Calculated properties

AgAl2AuS4 [P3m1], 3 + 3 superlattice / DFT (PBEsol) / V/N 17.8 Å^3/atom